Measurements on CaZrO3 (Pnma) find a formation enthalpy of -1765.2 kJ/mol (298 K). calcium zirconate (CaZrO3) (Amm2, orthorhombic) was studied in vdW-DF, where its formation energy equals -3.48 eV per atom. Within PET-MAD-S 1.6 (machine-learned potential), HgAg2SiSe2Te2 (Cm, monoclinic) (Cm order with 50% unlike pairs) is found to have a formation energy of -0.22 eV per atom.